Computed values

With vdW-DF2, we obtain for Pb substituting for Ge in SrMgIrGe2 (space group I-4m2) (1 in 10) a density of states within about 0.4 eV of the Fermi level of 0.559 states/eV per atom.
With r²SCAN+D3(BJ), we obtain for the neutral point defect Vac_Te in Br₃NbTe (space group P2/c) (relative to the pure elements, supercell of 40 atoms) a formation energy of 0.8 eV.
With r²SCAN+SOC, we obtain for Au₆In₂Pd (space group C2/m) a density of states within about 0.2 eV of the Fermi level of 0.284 states/eV per atom.
With r²SCAN+rVV10, we obtain for the point defect Co_Ru in B2 AlRu (space group Pm3̄m) (site fraction 1/16) a substitution energy of 0.4 eV.
Calculations on FeNi₄Pt₃(0 1 0) (space group Immm) (thickness t = 7.5 Å) with r2SCAN yield a net magnetic moment of 1.0 μB/atom.
Calculations on a neutral La vacancy in La2AuZnSi2 (space group P-6m2) (24-atom cell, from the pure elements) with PBEsol yield a formation energy of 3.9 eV.
Calculations on the (11-20) surface of BaMgAuZn (space group R3m) (4.7 Å film) with rev-vdW-DF2 (remark: doubtful: it includes the strain energy of another functional's geometry) yield a surface energy of 0.7 J/m2.
With r2SCAN, we obtain for Ag₄Rh₃ (space group I4/mmm) a density of states within about 0.4 eV of the Fermi level of 0.794 states/eV per atom, a spin polarisation near the Fermi level of -18.89 % and a largest spin moment on one atom of 0.811 μB.
With PBEsol, we obtain for Ga₄Rh₅Ti (space group P4/mmm) an elastic constant C33 of 286.5 GPa, an elastic constant C44 of 87.30 GPa, a Poisson's ratio (Hill average) of 0.333, a longitudinal speed of sound in a polycrystal of 5.576 km/s, a transverse speed of sound in a polycrystal of 2.793 km/s and an elastic Debye temperature of 390.4 K.
With LDA, we obtain for As₃Sc₄Se (space group Cmmm) a density of states within about 0.4 eV of the Fermi level of 0.282 states/eV per atom.
Calculations on the point defect Te_Mg in CMgN₂ (space group R3̄m) (site fraction 1/8) with HSE06 yield a theoretical widest gap near the Fermi level of 2.440 eV and a theoretical gap between filled and empty levels of 2.440 eV.
Calculations on Ba2SrCaS4 (space group P2/m) with HSEsol yield a theoretical widest gap near the Fermi level of 2.939 eV and a theoretical gap between filled and empty levels of 2.939 eV.
Calculations on Hf₂N₄TiZr (space group C2/m) with LDA (remark: doubtful: it includes the strain energy of another functional's geometry) yield a formation energy of -2.4 eV/atom.
Calculations on a nanosheet of CoPtSe₄ (space group P2/m) (1 monolayer) with r2SCAN (remark: doubtful: it includes the strain energy of another functional's geometry) yield a formation energy of -0.3 eV/atom.
Calculations on O₂Ti-II(1 1 0) (space group Pbcn) (thickness t = 7.0 Å) with HISS yield an electron affinity of 4.0 eV. Experimentally, O2Ti (phase not stated) has an electron affinity of 4.8 eV (single crystal, (110) face, derived from measured work function minus bulk Fermi level depth, UPS and conductivity).
Calculations on AuIn₅La (space group P4/mmm) with SG4 yield a density of states within about 0.4 eV of the Fermi level of 0.454 states/eV per atom.
With r2SCAN, we obtain for the neutral point defect Vac_Mg (next to 12 Co and 4 Mg) in Co₈Mg₃Nb (space group P3m1) (calculated in a cell of 36 atoms) a density of states within about 0.4 eV of the Fermi level of 0.828 states/eV per atom, a spin polarisation near the Fermi level of -48.93 % and a largest spin moment on one atom of 1.881 μB.
With r2SCAN, we obtain for a neutral C interstitial in Ti2FeCoSb2 (space group I-42d) (24-atom cell) a largest shift of a host atom of 0.538 Å.
With r2SCAN, we obtain for AgBPdPt(112̄0) (space group R3m) (thickness t = 9.2 Å) a work function of 4.6 eV.
With LDA, we obtain for Ca₄PbTe₅(1 1 0) (space group I4/mmm) (thickness t = 9.5 Å) a theoretical smallest direct gap of 1.210 eV.
With PBEsol, we obtain for Co₄NiPt₃ (space group Immm) a longitudinal speed of sound in a polycrystal of 5.154 km/s, a transverse speed of sound in a polycrystal of 2.721 km/s and an elastic Debye temperature of 392.0 K.
With HSE06, we obtain for the point defect Si_P (site 5 of 6) in Al₅Ga₃P₈ (space group Amm2) (site fraction 1/16) a theoretical widest gap near the Fermi level of 1.341 eV, a theoretical gap between filled and empty levels of 0.000 eV and a largest spin moment on one atom of 0.165 μB.
Calculations on IrMnNbRu(1 1 0) (space group F4̄3m) (thickness t = 6.5 Å) with r2SCAN yield a work function of 4.7 eV.
Calculations on the point defect Ti_Pd in pyrite-type N₂Pd (site fraction 1/16) with MS0 (remark: doubtful: it includes the strain energy of another functional's geometry) yield a substitution energy of -3.0 eV.
Calculations on Al₂Ga₃InN₆(101̄0) (space group P31m) (thickness t = 4.8 Å) with PET-MAD-S 1.6 (machine-learned potential) yield a surface energy of 2.2 J/m2.
Calculations on the neutral point defect Seᵢ in Ni₅PdSe₈ (space group I4̄m2) (relative to the pure elements, supercell of 28 atoms) with SevenNet-0 (machine-learned potential) yield a formation energy of 2.0 eV.
Calculations on Ge₂Ru₃Sc₃Si(101̄0) (space group P6̄2m) (thickness t = 17.9 Å) with vdW-DF2 (remark: doubtful: it includes the strain energy of another functional's geometry) yield a surface energy of 1.4 J/m2.
Calculations on AuCu₄Sn (space group C2) with PET-OMAD-S (machine-learned potential) yield a shear modulus (Hill average) of 32.48 GPa, a Young's modulus (Hill average) of 90.11 GPa, a highest zone-centre vibration of the computed cell of 209.4 cm⁻¹, an energy of mixing from Au5Sn and Cu5Sn in the R32 structure of -13.48 meV/atom, a Poisson's ratio (Hill average) of 0.387 and a longitudinal speed of sound in a polycrystal of 3.949 km/s.
Calculations on a neutral Se-on-S antisite in Pb2SSe (space group P4/mmm) (32-atom cell) with PBEsol yield a theoretical gap between filled and empty levels of 0.028 eV.
Calculations on a (010) film of Cs2HOCl (about 9 Å thick (on the ordered crystal's own axes), with K for the outermost Cs) with N12 yield an electron affinity of 1.4 eV.
Calculations on TiNiAl3 (space group Cmcm) with MACE-MPA-0 (machine-learned potential) (remark: doubtful: it relaxed to a cell whose proportions differ from the given one's by over 8%) yield a shear modulus (Hill average) of 40.60 GPa, a Young's modulus (Hill average) of 109.7 GPa, a highest zone-centre vibration of the computed cell of 340.7 cm⁻¹, an energy of mixing from Ti2Al3 and Ni2Al3 in the I4/mmm structure of 129.3 meV/atom, a Poisson's ratio (Hill average) of 0.351 and a longitudinal speed of sound in a polycrystal of 6.460 km/s.
Calculations on the point defect Mo_Hf (13-fold site) in Hf₃Te₂ (space group I4/mmm) (site fraction 1/15) with MS-B86bl (remark: doubtful: it includes the strain energy of another functional's geometry) yield a substitution energy of 1.2 eV.